{"compound": "HfO8Zr3", "space_group": "P-4m2", "system": "+2.4% strain applied along the [001] axis", "method": "DFT (PBE)", "mean transverse strain [%]": -0.221}
{"compound": "Hf2O8TiZr", "space_group": "I-42m", "system": "+2% strain applied along the [110] axis", "method": "r2SCAN meta-GGA", "mean transverse strain [%]": -1.001}
{"compound": "O8SiSn6", "space_group": "P63mc", "system": "-0.5% strain applied along the [0001] axis", "method": "DFT (PBE)", "mean transverse strain [%]": 0.123}
{"compound": "CdSSeZn", "space_group": "P3m1", "system": "+3.6% strain applied along the [0001] axis", "method": "DFT (PBEsol)", "mean transverse strain [%]": -1.076}
{"compound": "delafossite-type CuN2Ta", "system": "-2% strain applied along the [1-100] axis", "method": "r2SCAN meta-GGA", "mean transverse strain [%]": 0.408}
{"compound": "BCuGaTe4", "space_group": "I-4", "system": "-2% strain applied along the [001] axis", "method": "DFT (PBE)", "mean transverse strain [%]": 0.504}
{"compound": "AlInN2", "space_group": "P3m1", "system": "+2% strain applied along the [0001] axis", "method": "DFT (PBE)", "mean transverse strain [%]": -0.454}
{"compound": "L1₁-ordered CuPt", "system": "-1% strain applied along the [0001] axis", "method": "DFT (PBE)", "mean transverse strain [%]": 0.284}
{"compound": "MgCdZn2S4", "space_group": "P3m1", "system": "-2% uniaxial strain along [0001]", "method": "DFT (PBE)", "mean transverse strain [%]": 0.576}
{"compound": "HfO3Pb", "space_group": "P4mm", "system": "+0.8% strain applied along the [001] axis", "method": "DFT (PBEsol)", "mean transverse strain [%]": -0.226}
{"compound": "Ga2SeTe", "space_group": "P-3m1", "system": "-2.4% strain applied along the [0001] axis", "method": "PBE+D3(BJ)", "mean transverse strain [%]": 0.310}
{"compound": "Cu2S3Sc2Se", "space_group": "C2", "system": "-1% strain applied along the [100] axis", "method": "DFT (PBEsol)", "remark": "doubtful", "mean transverse strain [%]": 0.514}